Calculated properties

## tetragonal P42/nmc HfO2 with Ce substituting 12.5% of the cations, clamped to the polar phase's (001) plane at -2% biaxial strain, in its own lowest orientation, one quasi-random Hf28Ce4O64 cell
DFT-LDA results
remark: the same calculation in r2SCAN+rVV10 missed its lab check; the tetragonal cell is distorted, and is tetragonal only on average
energy relative to the polar Pca21 film: 26.7 meV per formula unit

## polar orthorhombic Hf0.5Zr0.5O2 (space group 29) with cation-site Er at 6.25% and compensating O vacancies on 1.56% of the O sublattice, clamped to the polar phase's (111) plane at 0% biaxial strain, in its own lowest orientation, one quasi-random Hf15Zr15Er2O63 cell
HSE06 on r²SCAN+rVV10 geometries results
remark: not checked against measurements
energy relative to the polar Pca21 film: 0.0 meV per formula unit

## magnesium-doped Hf0.5Zr0.5O2, monoclinic P21/c polymorph, 6.25% cation-site substitution, 3.12% of O sites vacant as compensation, clamped to the polar phase's (111) plane at +2% biaxial strain, in its own lowest orientation, one quasi-random Hf15Zr15Mg2O62 cell
r²SCAN results
remark: not checked against measurements
energy relative to the polar Pca21 film: -2.1 meV per formula unit

## HfO2 (Pbcn, SG 60), clamped to the polar phase's (101) plane at +3% biaxial strain, in its own lowest orientation
DFT-LDA results
remark: not checked against measurements
energy relative to the polar Pca21 film: 56.6 meV per formula unit

## polar orthorhombic HfO2 (space group 29) with cation-site Er at 6.25% and compensating O vacancies on 1.56% of the O sublattice, clamped to the polar phase's (111) plane at 0% biaxial strain, in its own lowest orientation, one quasi-random Hf30Er2O63 cell
r²SCAN results
remark: not checked against measurements
energy relative to the polar Pca21 film: 0.0 meV per formula unit

## polar Pca2₁ HfO2 with cation-site fractions of 6.25% Al and 6.25% Ta, clamped to the polar phase's (001) plane at 0% biaxial strain, in its own lowest orientation, one quasi-random Hf28Al2Ta2O64 cell
GGA-PBEsol results
remark: not checked against measurements
energy relative to the polar Pca21 film: 0.0 meV per formula unit

## antipolar orthorhombic (Pbca) ZrO2 with Al on 12.5% of the cation sites and compensating vacancies on 3.12% of the O sites, clamped to the polar phase's (111) plane at +2% biaxial strain, in its own lowest orientation, one quasi-random Zr28Al4O62 cell
r²SCAN+rVV10 results
remark: not checked against measurements; the polar phase is strongly distorted; the antipolar phase is strongly distorted
energy relative to the polar Pca21 film: 33.0 meV per formula unit

## antipolar o-ZrO2 (Pbca), clamped to the polar phase's (101) plane at -1% biaxial strain, in its own lowest orientation
DFT-LDA results
remark: not checked against measurements
energy relative to the polar Pca21 film: -16.9 meV per formula unit

## beryllium-doped Hf0.5Zr0.5O2, monoclinic P21/c polymorph, 3.12% cation-site substitution, 1.56% of O sites vacant as compensation, clamped to the polar phase's (001) plane at 0% biaxial strain, in its own lowest orientation, one quasi-random Zr16Hf15BeO63 cell
r²SCAN results
remark: not checked against measurements
energy relative to the polar Pca21 film: -48.4 meV per formula unit